First-principles data

[scalar-relativistic MP2] an isolated pair of neutral Al and Pd atoms, lowest electronic state found, head-on collision, by centre-of-mass energy (remark: not checked against measurements): distance of closest approach (at 1000 eV) = 0.521 Å, distance of closest approach (at 3000 eV) = 0.3514 Å
[r2SCAN+rVV10] wurtzite-phase Al0.75Y0.25N (0001) layer between two grounded Si-terminated NiSi2 (111) contacts, 8 cation planes thick, ordered alloy with zigzag chains of the rarer cation, fluorite-type NiSi2 strained to fit the film, abrupt single-domain model, at the interface that the polarization points toward (remark: not checked against measurements): areal density of contacts from the film's Y to the electrode's Ni = 2.7 per nm², shortest length of contacts from the film's Y to the electrode's Ni = 3.19 Å, mean length of contacts from the film's Y to the electrode's Ni = 3.19 Å
[DD-r2SCAN] boron nitride [F-43m], V_B center, minimum-energy configuration at every charge state (remark: not checked against measurements): lowest principal value of the elastic dipole (positive if it expands the crystal) (charge -1, Fermi level at the valence band top) = 1.4 eV, middle principal value of the elastic dipole (positive if it expands the crystal) (charge -1, Fermi level at the valence band top) = 1.9 eV, highest principal value of the elastic dipole (positive if it expands the crystal) (charge -1, Fermi level at the valence band top) = 10.0 eV
[r2SCAN+rVV10//rev-vdW-DF2] adsorbed H2 on Al-terminated Al3Ti(110) (remark: the same calculation in rev-vdW-DF2 missed its lab check): adsorption energy (negative if bound) = -0.05 eV
[transition-state theory on HSE06-D3(BJ)//r2SCAN+rVV10] Si(100)-(2×1) with H-Si-Si-H surface dimers (one H per dimer atom), SiH2I2 adsorbed, in-plane cell area 1.18 nm², pressure of the gas 10 Pa (remark: not checked against measurements): log10 of the equilibrium fractional coverage by the intact molecule, ignoring reactions (250 °C) = -7.9
[r2SCAN on HSE06 geometries] gallium nitride, N_i center, charge +1, spin 1, about Cs symmetry, nucleus: Ga with 4 N at 1.90 to 1.96 Å, 1.96 Å from the atom with the most spin (remark: the isotropic part lacks core polarization; in a test radical the isotropic part was over 25% off the all-electron value): isotropic ⁶⁹Ga hyperfine coupling a = 60.3 MHz, axial ⁶⁹Ga hyperfine coupling b (A∥ = a + 2b) = 11.6 MHz
[B3LYP-D4/C-PCM] TS2 structure on the Si–O cleavage pathway of Si(OSiH3)F2-OSiH3 (a molecular model of SiO2) reacting with H3PO4 in water, 3 further explicit waters, etchant at 1 mol/L, associative path; at this point: 2 H transfers: Si-O distance (bond to the leaving group) = 1.800 Å, magnitude of the imaginary frequency = 547 cm-1
[optB88-vdW//rev-vdW-DF2] the reaction CH2CC* + O* → CHCC* + OH* on Mo(110) (remark: the same calculation in rev-vdW-DF2 missed its lab check): activation barrier from the separately adsorbed reactants = 1.50 eV
[DD-PBE0 on HSE06 geometries] monoclinic hafnium oxide, F_O–C_O pair, charge 0, spin 1/2, on the O site with 4 Hf at a mean 2.20 Å and the O site with 3 Hf at a mean 2.08 Å, about C1 symmetry, nucleus: Hf with 5 O at 2.02 to 2.27 Å, 1 C at 2.19 Å and 1 F at 2.34 Å, 2.19 Å from the atom with the most spin (remark: this charge is never the stable one; the isotropic part lacks core polarization): isotropic ¹⁷⁷Hf hyperfine coupling a = 28.9 MHz, axial ¹⁷⁷Hf hyperfine coupling b (A∥ = a + 2b) = 5.02 MHz
[DD-r2SCAN] IGZO [P2/m], Ag_Ga center, cation-ordered structure, total magnetic moment 1 μB for q = -1 and 0 μB for q = -2 (remark: such values missed their lab check): emission width at 0 K (hole capture at charge -2) = 0.48 eV
[r2SCAN+rVV10] Si0.5Ge0.5(100)-(2×1):H (one H per dimer atom), etch step (*Si)GeH3 → *SiH + GeH2(g) (GeH2 leaving; once the site has reacted with 2 H2), Ge site with initial bond lengths Ge–H 1.53, 1.53, 1.54 Å and Ge–Si 2.39 Å, 1.53 and 2.39 Å bonds cleaved, 1.22 nm² cell (remark: its k-points omit Γ, so the gap may be too wide; may include the relief of strain in an etched pit; one random arrangement of the alloy): highest occupied level of the slab (after the step, with any gaseous product gone, relative to vacuum) = -5.07 eV, lowest unoccupied level of the slab (after the step, with any gaseous product gone, relative to vacuum) = -3.26 eV
[HSE06] monoclinic gallium oxide, Rh_Ga center, minimum-energy configuration at every charge state (remark: the supercell may bias an open shell's anisotropy; not checked against measurements): transition level above the valence band top at a hydrostatic volume change of -1.5% (+2/+1) = 0.309 eV, transition level above the valence band top at a hydrostatic volume change of +1.5% (+2/+1) = 0.339 eV, transition level above the valence band top at -2% biaxial strain in the (001) plane (+2/+1) = 0.320 eV, transition level above the valence band top at +2% biaxial strain in the (001) plane (+2/+1) = 0.245 eV, transition level above the valence band top at -1% strain under uniaxial stress along [100] (+2/+1) = 0.329 eV, transition level above the valence band top at +1% strain under uniaxial stress along [100] (+2/+1) = 0.317 eV
[PBE0-D3(BJ)/SMD//B3LYP-D4] aqueous reaction SiF3(N(SiH3)2) + H2SO4 → SiF3(OS(O)2(OH)) + SiH3(NHSiH3), 1 M undissociated species in pure water, implicit solvent only (remark: checked against only a few measurements): Gibbs energy of reaction at 25 °C = 13.3 kJ/mol
[r2SCAN+rVV10] α-Al2O3 (0001) (hydroxylated, bridging OH: 15.3 nm⁻²), C atom (in C10H14IrO4; bonded to O and 2 C; C-O 1.25 Å, C-C 1.42 to 1.51 Å; one of 2 alike) of the adsorbed product of the step O-H* + Ir(acac)3 → O-Ir(acac)2* + Hacac, θ = 0.73 nm⁻² (remark: the product may have lower forms): height above the adsorbate-free surface's top heavy atom = 3.1 Å
[r2SCAN] amorphous 1:2:1 indium-gallium-zinc oxide, 10 O atoms (those within 4 Å of the defect) at an O vacancy (charge 0; the missing O was bonded to 3 In; nearest metals In at 1.8 Å, In at 2.0 Å, In at 2.6 Å, Ga at 3.4 Å and Ga at 4.0 Å) (remark: not checked against measurements; a learned potential made the glass; includes a lasting rearrangement of the glass): mean initial-state O 1s binding-energy shift (relative to the same atoms without the defect) = -0.05 eV
[HSE06] baddeleyite (zirconia), Re_Zr center, N↑ − N↓ equivalent to 2 μB at q = +1 and 3 μB at q = 0 (remark: a lower electronic state was found; such values missed their lab check): relaxation energy (charge +1, from the geometry of charge 0) = 1.39 eV, Huang Rhys factor (charge +1, from the geometry of charge 0) = 36, effective phonon energy (charge +1, along the +1/0 configuration coordinate) = 34 meV, relaxation energy (charge 0, from the geometry of charge +1) = 1.66 eV, Huang Rhys factor (charge 0, from the geometry of charge +1) = 60, effective phonon energy (charge 0, along the +1/0 configuration coordinate) = 25 meV
[r2SCAN with HSE06 band edges + a hydrogenic model with r2SCAN's band mass] cubic strontium titanate, B_Sr center (remark: the host's gap is unsure; this method missed its lab check): transition level above valence band (+1/0) = 3.33 eV, transition level below conduction band (+1/0) = 0.00 eV
[r2SCAN] wz-GaN with a cation-site B concentration of 16.7%, zero pressure, one Ga40B8N48 SQS (remark: the same calculation in r2SCAN+rVV10 missed its lab check): optical permittivity perpendicular to c = 5.34, optical permittivity along c = 5.59
[rev-vdW-DF2//r2SCAN+rVV10] AlN(10-10), with one NH2 on each top Al and one H on each top N, after replacing 6.5 NH2 per nm² by F, reaction NH2(surface) + 1/2 F2(g) → F(surface) + 1/2 N2(g) + H2(g), 0.93 nm² supercell (remark: not checked against measurements): mean reaction energy (from zero up to this coverage) = -3.04 eV
[r2SCAN+rVV10 on rescaled r2SCAN geometries] nickel monoaluminide [Pm-3m], bound C–vacancy pair, with the vacancy on the Al site,, C coordinated by 5 Ni and 1 Al, host Ni displaced from the lattice sites (remark: not checked against measurements; the lone vacancy reconstructs, with one Ni atom moved from its own site to a site of Al): binding energy of interstitial C to the vacancy (positive if they attract, without zero-point energy) = 1.33 eV, binding energy of interstitial C to the vacancy (positive if they attract, with zero-point energy from r2SCAN) = 1.34 eV
[ωB97M-V//ωB97X-D3(BJ)] process SeH(g) + e⁻ → Se(g) + H⁺(g) + 2e⁻ (remark: not checked against measurements): thermochemical threshold energy at 0 K = 16.65 eV
[PBE0-D3(BJ)//ωB97X-D3(BJ)] gas-phase dissociation Ta(NtBu)Br2 → Ta(NtBu)Br + Br (remark: not checked against measurements; a ground state's spin is unsure): bond dissociation energy at 0 K = 4.68 eV
[r2SCAN+rVV10] amorphous SiO2 with 4.1 OH per nm², reaction Ru(tmm)(CO)3 → Ru(tmm)(CO)2* + CO (Ru(tmm)(CO)3 = tricarbonyl(trimethylenemethane)ruthenium) at a full inhibitor layer of (tert-butyl)(dimethylamino)dimethylsilane (bound by SiMe2(tBu)(NMe2) + H* → SiC6H15* + C2H7N; 2.1 per nm²), 1.45 nm² cell (remark: not checked against measurements; one patch of a glass that a learned potential made; the slab has a lower form): reaction energy (from the separated reactants to the adsorbed products) = 1.56 eV, reaction energy (from the separated reactants to the separated products) = 1.43 eV
[r2SCAN] glassy In2O3, In atom (bonded to 6 O at 2.09 to 2.25 Å), quenched sample no. 3, free of defects (remark: such values missed their lab check, which had only other elements; a learned potential made the glass; the sign means little, as η is near 1): quadrupole coupling C_Q of ¹¹⁵In = 210 MHz, field-gradient asymmetry η = 0.98